Calculated properties

PtAl2 (Fm-3m), Hf migration by the vacancy mechanism, on Al's site, paired with a vacancy of Al, rich limits set by the pure elements or spontaneous vacancies, ignoring other compounds | optB86b-vdW on r²SCAN geometries (remark: the same calculation in r2SCAN missed its lab check; diffusion in real samples may be far faster) | activation energy for diffusion including vacancy formation in the platinum-rich limit: 1.81 eV | activation energy for diffusion including vacancy formation in the aluminum-rich limit: 3.14 eV